Si(100)-2×1 saturated with one NH2 and one H per dimer (NH2 groups aligned on one side of the row), band of the scissor of CH2 bonded to C and N (mixed with the antisymmetric deformation of CH3 bonded to C; 2 modes per cell) at the reacting site after the step N-H* + Hf(NEtMe)4 → N-Hf(NEtMe)3* + HNEtMe, cell covering 1.2 square nanometres by DFT-PBEsol (remark: the product may have lower forms) → harmonic vibrational frequency (intensity-weighted average) 1393 cm^-1
zinc-blende GaAs in #216, C–vacancy defect pair (C_As–V_As), charge +2, Cs symmetry, local vibrational mode: the 2nd highest of 3 by RPBE at r2SCAN's lattice → harmonic vibrational frequency (64-site supercell, single k-point) 584 cm^-1
zinc-blende InP, N–H defect pair (N_P–H_i), charge +1, C3v symmetry, local vibrational mode: the 4th highest of 4 by DFT-r2SCAN (remark: may lie within the host's longitudinal optical band) → wave number within the harmonic approximation 358 cm^-1, harmonic vibrational frequency of the deuterated defect (H → D) 352 cm^-1, harmonic wavenumber after ¹⁴N → ¹⁵N isotopic substitution at the defect N atom 352 cm^-1
pristine Ir(111) slab, band of the umbrella of CH3 bonded to O (one mode per cell) at the reacting site before the step OMe* + H* → MeOH (earlier: MeOH dissociates at a bond to H), cell covering 1.0 square nanometres by r2SCAN+rVV10 (remark: such values missed their lab check in r2SCAN+rVV10) → wave number (harmonic) 1416 cm^-1
amorphous InGaZnO4 with 6.9 OH/nm², band of the rock of CH3 bonded to Al (2 modes per cell) at the reacting site before the step O-AlMe(OiPr)* + H2O → O-Al(OH)(OiPr)* + CH4 (earlier: AlMe2(OiPr) monomer binds at O-H and loses Me as CH4), cell covering 1.2 square nanometres by rev-vdW-DF2 (remark: such values missed their lab check in r2SCAN+rVV10; one small patch, and a learned potential made the glass) → harmonic vibrational frequency (intensity-weighted average) 650 cm^-1
low-cristobalite SiO2(101) (single-silanol coverage: 4.9 nm⁻²), band of the umbrella of CH3 bonded to C (3 modes per cell) at the reacting site after the step O-HfCl3* + tBuOH → O-HfCl2(OtBu)* + HCl (earlier: HfCl4 binds at O-H and loses Cl as HCl), cell covering 1.6 square nanometres by rev-vdW-DF2 (remark: such values missed their lab check in r2SCAN+rVV10; the product may have lower forms) → harmonic vibrational frequency (intensity-weighted average) 1355 cm^-1
MgO in #225, B–Na defect pair (B_Mg–Na_Mg), charge -1, Cs symmetry, local vibrational mode: the 2nd highest of 3 by DFT-r2SCAN (remark: its lab check passed, but had no case like this) → wave number within the harmonic approximation 772 cm^-1, harmonic wavenumber ν̃ after ¹¹B → ¹⁰B isotope substitution of the defect boron atom 797 cm^-1
amorphous HfO2 with 6.7 OH/nm², band of the antisymmetric Hf-O stretch of OH bonded to two Hf (mixed with the bend of OH bonded to two Hf; symmetric Hf-O stretch of OH bonded to two Hf; 2 modes per cell) at the reacting site after the step O-H* + O-HfCl3* → (O)2HfCl2* + HCl (earlier: HfCl4 binds at O-H and loses Cl as HCl), cell covering 1.2 square nanometres by rev-vdW-DF2 (remark: such values missed their lab check in r2SCAN+rVV10; one small patch, and a learned potential made the glass; the product may have lower forms; less sure, as it couples to atoms that were held) → harmonic vibrational frequency (intensity-weighted average) 507 cm^-1